Crystal, Symmetry, Functional, Enthalpy of mixing ΔH_mix from the P3m1 end members RbGaBiH and RbAlBiH [meV atom⁻¹]
AlBi₃Ga₂H₃Rb₃, No. 146, HISS+SOC, 2.962